palladium diphosphide (C2/c) by hybrid DFT (HSE06) → E_f -0.57 eV/atom
MgHg3S4 (I-42m) by r2SCAN+rVV10 → E_f -0.55 eV/atom
La2Pt6Ga (C2/m) by DFT (r2SCAN) → E_f -1.04 eV/atom
Ru5Os3PdPt (R3m) by HSE06+D3 → E_f 0.01 eV/atom
Hf3Ti3N5 (C2/m) by DFT (r2SCAN) → E_f -1.76 eV/atom
Zr9Ga2C6 (P-31m) by DFT (r2SCAN) → E_f -0.85 eV/atom
zinc silicon diphosphide (P-4m2) by DFT (r2SCAN) → E_f -0.35 eV/atom [expt.: ZnSiP2 (I-42d): formation enthalpy = -0.321 eV/atom]
BaPtSi (I41md) by DFT (r2SCAN) → E_f -0.84 eV/atom